Calculated properties

(001)-oriented polar orthorhombic ZrO2 (space group Pca2_1) between short-circuited titanium-terminated TiN(111) electrodes (8 cation planes thick, rock-salt TiN strained to fit the film, abrupt single-domain model, polarization counted from cubic fluorite, polarized from bottom to top, with one O moved from the film's outermost layer into the electrode at the top interface, one per 80 Å², neutral cell) was studied in r²SCAN+rVV10 (remark: not checked against measurements; an electrode reconstructed; the defect may be spread over several sites), where its number of electrons accepted from the defect by the atoms of the bottom electrode itself, from Bader charge analysis equals 0.04, its defect-to-top-electrode electron transfer (Bader, electrode atoms only) equals -0.71, its QTAIM charge of the moved O equals -1.46 e and its moved O depth into the electrode from its first metal plane equals 1.09 Å.
Within r²SCAN+rVV10, a short-circuited Cr(110)/Hf0.5Zr0.5O2(001)/Cr(110) capacitor with a polar Pca2_1 film (8 cation planes thick, ordered alloy, bcc Cr strained to fit the film, abrupt single-domain model, polarization counted from cubic fluorite, polarized from bottom to top, with one O moved from the film's outermost layer into the electrode at the bottom interface, one per 79 Å², neutral cell) (remark: not checked against measurements; the electrode is strained by up to 5.4%) is found to have a number of electrons accepted from the defect by the atoms of the bottom electrode itself, from Bader charge analysis of -0.49, a defect-to-top-electrode electron transfer (Bader, electrode atoms only) of -0.02, a QTAIM charge of the moved O of -1.26 e and a moved O depth into the electrode from its first metal plane of 0.81 Å.